DFT results

Crystal  Symmetry  Case  experiment  Functional  Remark  Result
diamond-cubic Ge  Fd-3m  Cr on Ge's site, net spin 3 μB at charge -1 and 4 μB at charge -2  Ge (Fd-3m): defect level above the valence band 0.12 eV (for Cr, acceptor, second of two levels), defect level below the conduction band 0.364 eV (single crystal, for Cr, substitutional, acceptor, 2-/3-, apparent activation energy, DLTS)  r2SCAN  one charge would lose its carrier to a band; this level is far from its measurements; this method missed its lab check  (−1/−2) CTL above the VBM 0.67 eV; (−1/−2) CTL below the CBM -0.23 eV
polar orthorhombic hafnium oxide  Pca2$_1$  carbon on the oxygen site complexed with magnesium on the hafnium site, minimum-energy configuration at every charge state  -  r2SCAN  not checked against measurements  (+2/+1) CTL above the VBM 2.66 eV; linear pressure coefficient of ε(+2/+1) − E$_{VBM}$ -15 meV/GPa; ∂(E$_{CBM}$ − ε(+2/+1))/∂P 26 meV/GPa
monoclinic ScAl$_7$N$_8$  Cm  silicon on the scandium site, chemically ordered alloy  -  DD-RSH-CAM  this method missed its lab check  (+1/0) CTL above the VBM 5.85 eV; (+1/0) CTL below the CBM 0.16 eV
NH on P's site in free-standing monolayer phosphorene  -  -  -  r²SCAN+rVV10  such values missed their lab check  (+1/0) CTL above the VBM -0.30 eV; (+1/0) CTL below the CBM 1.33 eV; absolute (+1/0) transition level (vacuum level = 0) -5.50 eV; (0/−1) CTL above the VBM 0.78 eV; (0/−1) CTL below the CBM 0.26 eV; absolute (0/-1) transition level (vacuum level = 0) -4.42 eV
rutile tin dioxide  -  palladium interstitial  -  HSE06  a lower state may be missing; less sure for a partly filled d or f shell; the host's gap may be too narrow; this method missed its lab check  (+4/+3) CTL above the VBM 0.60 eV; (+4/+3) CTL below the CBM 2.26 eV; (+3/+2) CTL above the VBM 1.19 eV; (+3/+2) CTL below the CBM 1.67 eV; (+2/+1) CTL above the VBM 2.33 eV; (+2/+1) CTL below the CBM 0.53 eV
3R-MoS2  R3m  C on S's site, on the 3a site with 3 Mo neighbours at a mean 2.40 Å  -  G₀W₀@r²SCAN + r²SCAN+rVV10 relaxation energies  not converged with the cell's size; not checked against measurements  (0/−1) CTL above the VBM 0.73 eV
zinc-blende SiGe  -  yttrium on the silicon site, ordered-alloy cell, N↑ − N↓ equivalent to 0 μB with defect charge +1 and 1 μB with defect charge 0  -  HSE06  -  (+1/0) CTL above the VBM 0.14 eV; (+1/0) CTL below the CBM 0.96 eV
β-silicon nitride  P6$_3$/m  antimony on the nitrogen site, minimum-energy configuration at every charge state  -  r2SCAN  not checked against measurements  (0/−2) CTL above the VBM 4.06 eV; linear pressure coefficient of ε(0/-2) − E$_{VBM}$ -3 meV/GPa; ∂(E$_{CBM}$ − ε(0/-2))/∂P 17 meV/GPa